Within HSE06 without dispersion (on r2SCAN+rVV10's structures), Cu2NS4 (space group P2/m, #10) (scheme: MBD-FI, parts: layers) is found to have an exfoliation energy (HSE06, no vdW correction) of -0.7 meV Å⁻².